CsF5K2Pd (No. 127); r2SCAN shifted to the HSE06 gap; refractive index at long wavelengths: 1.54; electronic permittivity: 2.38; refractive index at 589 nm: 1.56; birefringence at long wavelengths: 0.024; birefringence at 589 nm: 0.026; Abbe number: 60
AgRhF6 (P21/c); hybrid DFT (HSE06); calculated band gap: 1.54 eV
BaBiP2Pd4 (No. 123); DFT (r2SCAN); volume: 21.4 Å³/atom
chalcopyrite BeGeN2; DFT (r2SCAN); shear modulus: 155 GPa; Young's modulus: 373 GPa; Poisson ratio: 0.20; density: 4.95 g/cm³; hydrostatic bulk modulus: 209 GPa; universal anisotropy index: 0.63